Calculated properties

Task: estimate the r2SCAN-D4/SMD//B3LYP-D4 result for the aqueous cleavage of the Si-N bond of Si(NHSiH3)(NH2)2-NHSiH3 (a cluster model of silicon nitride) by HF with H3PO4 (3 further explicit waters, etchant at 1 mol/L, its parts already together, associative path) (remark: this method missed its lab check; the change with temperature is unreliable; probably overstates the barrier, as another protonated group would leave first; ωB97M-V's Si-N barriers are far below those from measured etch rates).
Answer: log10 of the Eyring rate per bond in s⁻¹ (80 °C, 1 mol/L of preassociated etchant) 7.2 and log10 of the Eyring rate per bond in s⁻¹ (160 °C, 1 mol/L of preassociated etchant) 8.5